| Formula | Space group | Functional | Remark | Highest phonon wavenumber at q = 0 (without LO–TO splitting) [1/cm] |
|---|---|---|---|---|
| YScCTe | P6_3mc | hybrid DFT (HSE06) | without LO-TO splitting | 508 |